compound  system  theory  remark  result
Mo(110)-(2×1) with 0.5 ML of O in threefold hollow sites  C atom (bonded to 3 H and C; one of 3 alike) of intact adsorbed tBuCOOH, adsorbed at a surface density of 0.89 × 10¹⁴ per cm²  r2SCAN on r2SCAN+rVV10 geometries  -  ground-state QTAIM charge of C 0.00 e; initial-state C 1s CLS range over like atoms (max − min) 0.32 eV
gaseous IrO3  name: iridium trioxide  r2SCAN-D4//ωB97X-D3(BJ)  not checked against measurements; the double hybrid and the other functionals disagree  vertical IP 10.63 eV; ionization energy (adiabatic) 10.51 eV; VDE of the anion 3.25 eV